DFT results

Calculations on a neutral arsenic monovacancy (site 6 of 7) in InGa6As7 (space group R3m) (pure-element reservoirs, 42-atom supercell) with PET-OMat-S (machine-learned potential) yield a formation enthalpy of 2.76 eV.
With DFT (r2SCAN), we obtain for a neutral B interstitial in CaPt3B (space group Pm) (30-atom cell, from the pure elements) a formation enthalpy of 0.47 eV.
With PET-MAD-S 1.6 (machine-learned potential), we obtain for a neutral germanium monovacancy (site 3 of 3) in ordered Sn0.375Ge0.625 (space group Pmm2) (32-site supercell, μ_Sn at the Sn-rich limit) a formation enthalpy of 1.30 eV.
With MACE-MPA-0 (machine-learned potential), we obtain for a neutral titanium monovacancy in Zr2Ti2VC5 (space group R-3m) (pure-element reservoirs, 40-atom supercell) a formation enthalpy of 7.26 eV.
Calculations on a neutral Ge vacancy (site 1 of 3) in La2Ir3ZnGe4 (space group C222) (30-atom cell, from the pure elements) with r2SCAN+SOC (remark: doubtful: it includes the strain energy of another functional's geometry) yield a formation enthalpy of 2.11 eV.
With PET-OMat-S+D3(BJ) (machine-learned potential), we obtain for a neutral Sb interstitial in Sb4Se3 (space group R-3m) (28-atom cell, Sb-rich) a formation enthalpy of 2.19 eV.
Calculations on a neutral cobalt monovacancy in Sr2CoZnO2Se2 (space group Cm) (pure-element reservoirs, 32-atom supercell) with DFT (PBEsol) yield a formation enthalpy of 0.96 eV.
With r2SCAN+SOC, we obtain for a neutral H interstitial in ZrCuGaGe (space group P4/nmm) (32-atom cell, from the pure elements) (remark: doubtful: it includes the strain energy of another functional's geometry) a formation enthalpy of 0.24 eV.
Calculations on neutral zinc on the copper site (6-fold site) in Cu5ZnO8 (space group F-43m) (pure-element reservoirs, 28-atom supercell) with DFT (r2SCAN) yield a formation enthalpy of -1.11 eV.
Calculations on a neutral nitrogen monovacancy (site 3 of 3) in K2FeCuC6N6 (space group P-1) (pure-element reservoirs, 32-atom supercell) with DFT-LDA (remark: doubtful: it includes the strain energy of another functional's geometry) yield a formation enthalpy of 3.50 eV.
With DFT (r2SCAN), we obtain for neutral lanthanum on the gold site in BaLaAuTe3 (space group Cmcm) (pure-element reservoirs, 36-atom supercell) a formation enthalpy of 0.13 eV.
Calculations on a neutral silicon monovacancy (site 2 of 3) in Sr2Pt3AuSi4 (space group P-4m2) (pure-element reservoirs, 40-atom supercell) with DFT (r2SCAN) yield a formation enthalpy of 1.34 eV.